DFT results

At the an optimally tuned hybrid (PBE-based) level, O3-ScNaO2 shows a calculated excess of the least direct gap over the band gap, by the optimally tuned hybrid of 0.73 eV, a tuned share of exact exchange at short range of 27.7 % and a spread of the Wannier function that it's tuned on of 1.08 Å².
At the an optimally tuned hybrid (PBE-based) level, ScAlN2 in Pna21 shows a calculated excess of the least direct gap over the band gap, by the optimally tuned hybrid of 0.02 eV, a tuned share of exact exchange at short range of 22.0 % and a spread of the Wannier function that it's tuned on of 1.63 Å².
According to an optimally tuned hybrid (PBE-based, with a spin-orbit correction), triclinic Ta2Bi4O11 in #2 has a calculated excess of the least direct gap over the band gap, by the optimally tuned hybrid of 0.04 eV.
At the an optimally tuned hybrid (PBE-based, with a spin-orbit correction) level, rhombohedral PbGeO3 in #148 shows a calculated excess of the least direct gap over the band gap, by the optimally tuned hybrid of 0.25 eV.
At the an optimally tuned hybrid (PBE-based) level, cubic LiBC4N4 in #215 shows a calculated excess of the least direct gap over the band gap, by the optimally tuned hybrid of 0.12 eV, a tuned share of exact exchange at short range of 48.0 % and a spread of the Wannier function that it's tuned on of 1.40 Å².
According to an optimally tuned hybrid (PBE-based, with a spin-orbit correction), Mg2Ga2Se4S in P-3m1 has a calculated excess of the least direct gap over the band gap, by the optimally tuned hybrid of 0.00 eV.
According to an optimally tuned hybrid (PBE-based), monoclinic Ti2Sc2O7 in #12 has a calculated excess of the least direct gap over the band gap, by the optimally tuned hybrid of 0.16 eV, a tuned share of exact exchange at short range of 25.0 % and a spread of the Wannier function that it's tuned on of 1.06 Å².
At the an optimally tuned hybrid (PBE-based) level, AlScO3 perovskite shows a calculated excess of the least direct gap over the band gap, by the optimally tuned hybrid of 0.17 eV, a tuned share of exact exchange at short range of 30.3 % and a spread of the Wannier function that it's tuned on of 0.99 Å².
At the an optimally tuned hybrid (PBE-based, with a spin-orbit correction) level, hexagonal ZnKAs in #194 shows a calculated excess of the least direct gap over the band gap, by the optimally tuned hybrid of 0.00 eV.
According to an optimally tuned hybrid (PBE-based), Al2SiS in I-42d has a calculated excess of the least direct gap over the band gap, by the optimally tuned hybrid of 0.40 eV, a tuned share of exact exchange at short range of 23.4 % and a spread of the Wannier function that it's tuned on of 8.14 Å².